DFT results

Crystal; Symmetry; Case; Theory; Remark; Result
amorphous Si3N4 bearing fluorine and NH in a rearranged geometry; -; one impact of a neutral 35 eV Ar atom, impinging normally, impact parameters 1.77 Å (H, 0.7 Å above the top) and 1.30 Å (N, at the top), slab 0 K, depth below the host's uppermost atom, negative if above; r²SCAN molecular dynamics; "one trajectory, not a mean; a learned potential made the glass"; "potential energy gained by the system at time 1 fs 0.00 eV; potential energy gained by the system at time 6 fs 0.17 eV; potential energy gained by the system at time 11 fs 1.32 eV; potential energy gained by the system at time 16.3 fs 5.27 eV; potential energy gained by the system at time 22.1 fs 10.02 eV; potential energy gained by the system at time 29.1 fs 15.92 eV"
HfZrO4; Pc, no. 7; Ta_Hf-Mg_Hf, polar orthorhombic phase, Hf and Zr in alternate (001) planes, charge -2, spin 1/2, about C1 symmetry, nucleus: O with 1 Ta at 2.01 Å and 2 Zr at 2.07 to 2.15 Å, 2.01 Å from the atom with the most spin; r²SCAN on HSE06 geometries; the sign means little, as η is near 1; ¹⁷O CQ 1.18 MHz
(110) surface of diamond covered with hydrogen except at the reaction site; -; reaction SiH3* → SiH3(g) (desorption of a radical) at a surface C atom, neighbouring C site occupied by H, cell area 1.07 nm²; r²SCAN+rVV10; -; d_C-Si of the breaking bond, before rupture 1.96 Å
NF3 on an aminated monoclinic HfO2(001) slab with 3.8 bridging NH2 and 3.8 bridging OH per nm²; -; non-dissociative adsorption, θ = 0.95 nm⁻²; ωB97M-V//r²SCAN+rVV10; "not checked against measurements; the surface is metastable, as it has a lower form; at best metastable, as a reacted form is lower in r2SCAN+rVV10"; adsorption energy, negative when adsorption is favourable -0.37 eV
OH-terminated amorphous InGaZnO4 (6.9 OH nm⁻²); -; "Ti atom (in C6H14O2Ti; bonded to 2 O, and to 2 O of the surface) of the adsorbed product of the step O-H* + O-Ti(OiPr)3* → (O)2Ti(OiPr)2* + iPrOH (earlier: Ti(OiPr)4 binds at O-H and loses OiPr as iPrOH), adsorbate coverage of 0.86 per nm²"; PBEsol ΔSCF on r²SCAN+rVV10 geometries; "its lab check passed, but had no case like this; one small patch, and a learned potential made the glass; the surface is metastable, as it has a lower form; its calibration, in a metal, may not carry over; the product may have lower forms; less sure for a transition metal in a compound"; EB(Ti 2p3/2) (adsorbate-free surface E_vac = 0, calibrated to one experimental line) 461.39 eV
clean monoclinic ZrO2(-111) surface; -; I atom (bonded to Hf) of intact adsorbed HfI4, adsorbate coverage of 0.75 per nm²; HSE06 ΔSCF on r²SCAN+rVV10 geometries; its lab check passed, but had no case like this; EB(I 3d5/2) (adsorbate-free surface E_vac = 0, calibrated to one experimental line) 623.94 eV
clean Al(111); -; ordered monolayer of the alkyne C20H38 (R-C≡CH → RCC* + ½ H2, R = octadecyl), packing density 4.15 molecules/nm², 2 per supercell; rev-vdW-DF2; this kind of calculation missed its lab check; coating thickness t (highest atom of the surface before coating to highest atom of the monolayer, H ignored) 19.5 Å
AlN; -; Zn_Al-Be_Al, charge +1, spin 3/2, about Cs symmetry, nucleus: Al with 4 N at 1.87 to 1.89 Å, 1.89 Å from the atom with the most spin; HSE06; "a lower, rearranged state exists; a state with opposed spins is lower; the ground state is unsure; the isotropic part lacks core polarization"; "smallest-magnitude principal value of the ²⁷Al hyperfine tensor -7.34 MHz; intermediate-magnitude principal value of the ²⁷Al hyperfine tensor -8.12 MHz; aluminum-27 A-tensor principal value with the largest magnitude -8.35 MHz"